Compound & System & Functional & Remark & Defect level (+2/0) above E$_V$ of 4H-SiC [eV] & Defect level (+1/0) above E$_V$ of 4H-SiC [eV] \\
\hline
an O vacancy near the interface of SiO2 on the polar faces of 4H-SiC & 0.9 Å into the amorphous SiO2 from interface 1, the Si face, (0001), of 4H-SiC against SiO2 & r²SCAN & one site in one model; one charge is only metastable; the same calculation in HSE06 missed its lab check & -0.13 & -0.57 \\